crystal  space group  theory  adsorption energy of NO by the try's functional [eV]
CdZn2O3 (010) surface  No. 9  r²SCAN  3.01